First-principles data

Rh-Pt-In compound Rh2PtIn [P4/mmm], neutral v_Pt, 32-atom cell; r2SCAN meta-GGA; DOS within ~0.4 eV of EF 0.867 states/eV per atom
titanium vanadium carbide TiV2C2 [Immm], (010) face, 6.0 Å film; HISS; vacuum work function 3.75 eV
Ga6P5As [P31m], (10-10) face, 5.8 Å film; r2SCAN meta-GGA; E_vac − E_CBM 4.51 eV
Mn2Fe4PdNi5 [P2/m], Co substituting for Mn, 1 in 4; HSE06 hybrid DFT (remark: doubtful: it includes the strain energy of another functional's geometry); ΔE_sub -1.01 eV
P, Te_P in a sheet, 1 in 48; DFT (PBEsol) (remark: doubtful); vacuum work function 4.35 eV
yttrium scandium indium nitride Y2Sc3InN6 [Pm], neutral In_Sc (site 2 of 3), 24-atom cell, from the pure elements; PET-OMat-S (machine-learned potential); energy of formation 4.39 eV
B4PAsSb2 [R3m], (11-20) face, 3.5 Å film; r2SCAN meta-GGA; average nearest-neighbor distance ⟨dNN⟩ 1.985 Å; film thickness measured between the outermost atomic centers 2.426 Å; smallest interatomic separation 1.834 Å
K4MnBr6 [R-3c]; PBEsol+DMFT; largest persistent d-electron local moment in the paramagnet 4.876 Bohr magnetons; maximum short-time (τ = 0) d-shell moment 4.888 Bohr magnetons